{"formula": "MgO2Sr(101) surface", "sg": "Pnma, No. 62", "case": "Mg-terminated, with O beneath, from the bulk band edges", "xc": "HSE06", "ionization potential (IP) [eV]": 4.97}
{"formula": "MnPdSi", "sg": "P-62m", "case": "(20-21) surface, ending in half a plane of Pd over MnSi, pattern: 2 of 2 that end so", "xc": "r2SCAN", "change in distance of the outermost Pd atoms from the slab midplane on relaxation [Å]": -0.24}
{"formula": "SrZnSn(PO4)2", "sg": "P-1", "case": "F on O's site, site 2i at 0.17 0.49 0.39", "xc": "r²SCAN with HSE06 band edges", "zero-phonon line (ZPL) for hole capture at q = 0 [eV]": 2.93, "Franck–Condon relaxation energy on hole trapping by the 0 charge state [eV]": 1.39, "mean phonon energy ħω for hole capture at q = 0 [meV]": 44, "lower limit on the Huang–Rhys factor for hole capture by a center of charge 0": 31.4, "crossing-point barrier for nonradiative multiphonon hole capture by the center in charge state 0 [eV]": 0.43, "photoluminescence peak energy for radiative recombination of a valence-band hole with the defect in charge state 0 [eV]": 1.55}
{"formula": "CNTi4(11-1) surface", "sg": "P21/c, No. 14", "case": "Ti-terminated, with Ti2CN beneath", "xc": "r2SCAN", "specific surface energy [J m-2]": 2.64}
{"formula": "BaO24P6Zr4", "sg": "R-3, No. 148", "case": "O-site vacancy, frac. coords [-0.02, 0.18, 0.8], Wyckoff symbol 18f", "xc": "r²SCAN with HSE06 band edges", "E(2+/0) - E_VBM [eV]": 2.71, "E_CBM - E(2+/0) [eV]": 3.72, "E(0/−) - E_VBM [eV]": 5.59, "E_CBM - E(0/−) [eV]": 0.84}
{"formula": "GaAlP2", "sg": "P-4m2", "case": "P on Al's site", "xc": "r²SCAN with HSE06 band edges", "zero-phonon line (ZPL) for hole capture at q = +1 [eV]": 1.16, "Franck–Condon relaxation energy on hole trapping by the +1 charge state [eV]": 0.28, "mean phonon energy ħω for hole capture at q = +1 [meV]": 38, "lower limit on the Huang–Rhys factor for hole capture by a center of charge +1": 7.3, "crossing-point barrier for nonradiative multiphonon hole capture by the center in charge state +1 [eV]": 0.70, "photoluminescence peak energy for radiative recombination of a valence-band hole with the defect in charge state +1 [eV]": 0.88}
{"formula": "rock-salt MgSe", "sg": "Fm-3m, No. 225", "case": "neutral Mg-site vacancy, Mg-rich growth conditions", "xc": "r2SCAN", "ΔE_f without atomic relaxation [eV]": 5.21, "ΔM_tot [Bohr magnetons]": 0.0}
{"formula": "InP", "case": "complex formed by a Mg substitutional on In and a C substitutional on P", "xc": "HSE06", "E_bind (Fermi energy at mid-gap, energy released on pairing) [eV]": -0.41, "E_bind (Fermi energy at the conduction band edge, energy released on pairing) [eV]": -0.41, "E_bind (neutral pair from neutral constituents, energy released on pairing) [eV]": 0.03}
{"formula": "scheelite O4ScV", "case": "Zr substitutional on Sc", "xc": "r²SCAN with HSE06 band edges", "remark": "further charges may be stable", "E(+/0) - E_VBM [eV]": 3.23, "E_CBM - E(+/0) [eV]": 0.75}
{"formula": "C4H5AgN2", "sg": "P21/c, No. 14", "case": "H-site vacancy, Wyckoff 4e, x = 0.16, y = 0.48, z = 0.11, equilibrated with the competing phases the compound would decompose into", "xc": "r²SCAN+rVV10 with HSE06 band edges", "formation energy with the Fermi level at midgap [eV]": 1.18}
{"formula": "Ba4Ga2O7", "sg": "P21/c, No. 14", "case": "Ga self-interstitial", "xc": "HSE06", "E(2−/3−) - E_VBM [eV]": 4.84, "E_CBM - E(2−/3−) [eV]": 0.20}
{"formula": "Gd2S3-type O3Y2", "case": "N substitutional on O, direct coordinates 0.13 0.25 0.78, Wyckoff symbol 4c", "xc": "r²SCAN with HSE06 band edges", "E(3+/2+) - E_VBM [eV]": 0.73, "E_CBM - E(3+/2+) [eV]": 3.55, "E(2+/+) - E_VBM [eV]": 1.24, "E_CBM - E(2+/+) [eV]": 3.04, "E(+/0) - E_VBM [eV]": 1.88, "E_CBM - E(+/0) [eV]": 2.39}
{"formula": "CuGaGeTe4(100) surface", "sg": "I-4, No. 82", "case": "terminated by 2 Te, with CuGaGe beneath, from the bulk band edges", "xc": "HSE06", "CBM depth below vacuum [eV]": 3.98}
{"formula": "BBiO3", "sg": "P21/c, No. 14", "case": "O self-interstitial, at the chemical potential limit most favorable to the defect", "xc": "r²SCAN with HSE06 band edges", "remark": "further charges may be stable", "formation energy with the Fermi level at midgap [eV]": 0.04}
{"formula": "Sr0.333Ca2.667SiO", "sg": "Pnma, No. 62", "case": "random mixed crystal", "xc": "HSE06", "remark": "The cell didn't keep the structure that is given, since the atoms of one kind of site moved 0.18 Å together, so its values are those of a distorted form", "calculated band gap E_g [eV]": 0.56}
{"formula": "Bi2O6S", "sg": "C2/c, No. 15", "case": "Mg substitutional on Bi, at the chemical potential limit most favorable to the defect", "xc": "r²SCAN with HSE06 band edges", "energy of formation for net charge +3 with the electron chemical potential at the VBM [eV]": 1.60, "energy of formation for net charge +2 with the electron chemical potential at the VBM [eV]": 0.63, "energy of formation for net charge -1 with the electron chemical potential at the VBM [eV]": 2.64}